r²SCAN run on Cd2Zn2S3Se in Pm, monoclinic finished: average electron effective mass = 0.16 m_0
r2SCAN+D3(BJ) run on SiGeS2Se2 in Imma, orthorhombic finished: average electron effective mass = 0.33 m_0
rMS-RPBEl run on MgSiAs2 in Pna21, orthorhombic finished: average electron effective mass = 0.40 m_0
mTASK run on Rb2NaLiTe2 in P-4m2 finished: average electron effective mass = 0.61 m_0
GGA-PBEsol run on Ti2Pd2GeSi in R3m finished: average electron effective mass = 1.13 m_0
r²SCAN run on MgBi2S6 in C2/m, monoclinic (remark: doubtful) finished: average electron effective mass = 0.51 m_0
GGA-PBEsol run on Au3TaSe2Te2 in Cmm2, orthorhombic finished: average electron effective mass = 0.23 m_0
BLYP run on K2HfH6 in P-62m, hexagonal finished: average electron effective mass = 2.01 m_0
HSE run on Na3LuO3 in Pm-3m, cubic finished: average electron effective mass = 0.41 m_0
AK13 run on BaCaOS in P63mc, hexagonal finished: average electron effective mass = 1.97 m_0
r²SCAN run on Pb4SnS3Te2 in Imm2, orthorhombic (remark: doubtful: the cells may differ in a second way, such as a distortion that only some of them made, so their differences needn't come from the stated change) finished: average electron effective mass = 0.17 m_0
r²SCAN run on HgMn3Se3Te in P3m1, trigonal (remark: not the ground state) finished: average electron effective mass = 0.08 m_0